First-principles data

compound  system  functional  remark  result
vacuum-separated ZrO2 (100) slab containing 8 cation planes and constructed from the nonpolar orthorhombic structure (space group Pbcn)  indexed on a 5.0 × 5.6 × 5.2 Å cell, bare  LDA on r2SCAN+rVV10 geometries  not checked against measurements; the Pbcn crystal isn't quite a minimum; it may have no barrier to the lower form; only metastable  surface energy (mean of both faces) 2.0 J/m²; energy relative to the bulk monoclinic (P21/c) phase 643.3 meV per cation; magnitude of the difference between its faces' vacuum levels 0.00 eV
2-cation-layer unsupported (110) slab of polar Pmn2_1 HfO2  indexed on a 3.4 × 5.1 × 3.8 Å cell, bare  r2SCAN on r2SCAN+rVV10 geometries  not checked against measurements  surface energy (mean of both faces) 1.4 J/m²; energy relative to the bulk monoclinic (P21/c) phase 1133.4 meV per cation; energy of the crystal that it was cut from relative to the bulk monoclinic (P21/c) phase 125.0 meV per cation; magnitude of the difference between its faces' vacuum levels 0.00 eV
free-standing Hf0.5Zr0.5O2 slab (parent phase: monoclinic P21/c, orientation: (111), cation layers: 5)  Hf and Zr in alternate planes, at +3% biaxial strain, bare  r2SCAN on r2SCAN+rVV10 geometries  not checked against measurements  surface energy (mean of both faces, relative to the equally strained crystal) 1.5 J/m²; energy relative to the bulk monoclinic (P21/c) phase without strain 536.5 meV per cation; energy of the equally strained crystal that it was cut from relative to the bulk monoclinic (P21/c) phase without strain 47.6 meV per cation; magnitude of the difference between its faces' vacuum levels 0.02 eV